DFT results

Task: estimate the vdW-DF-cx result for CuSnO₂ [No. 99] (remark: doubtful: it relaxed to a cell whose proportions differ from the given one's by over 8%).
Answer: ΔH_f -0.96 eV/atom

Q: What does vdW-DF2 give for InB₇N₈ [No. 187] (remark: doubtful: it includes the strain energy of another functional's geometry)?
A: The ΔH_f is -0.02 eV/atom.